VPd in P4/mmm by DFT (LDA) => near-Fermi-level density of states (DOS, window half-width ≈ 0.2 eV) 0.893 states/eV per atom, average electron speed at the Fermi level 4.047 10⁵ m/s, polycrystalline shear modulus in the Voigt-Reuss-Hill approximation 112.0 GPa, Young's modulus (Voigt–Reuss–Hill average) 290.8 GPa, C11 465.9 GPa, C12 86.90 GPa
orthorhombic Mo2CSi in Imm2 by DFT (LDA) (remark: doubtful: the cells may differ in a second way, such as a distortion that only some of them made, so their differences needn't come from the stated change) => near-Fermi-level density of states (DOS, window half-width ≈ 0.2 eV) 0.531 states/eV per atom, average electron speed at the Fermi level 3.947 10⁵ m/s